Measurements on Mg3Bi2 (amorphous) find a band gap of 0.15 eV (film). At the PBEsol level, trigonal magnesium bismuthide shows a calculated bandgap energy of 0.00 eV. In the lab, RbCaF3 (Pm-3m) shows a band gap of 10.9 eV. According to PBE0, RbCaF3 (Pm-3m) has a calculated bandgap energy of 9.35 eV. In experiments on Li(H2SeO3)(HSeO3) (Pc), the optical gap is 4.9 eV (single crystal, 293 K, optical absorption edge). At the PBE0 level, lithium trihydrogen selenite (Pc, monoclinic) shows a calculated bandgap energy of 6.77 eV. In the lab, Zr3N4 (I-43d) shows a band gap of 1.6 eV (cubic (c-Zr3N4)). According to vdW-DF3-opt2, c-zirconium(IV) nitride (I-43d, cubic) has a calculated bandgap energy of 0.76 eV.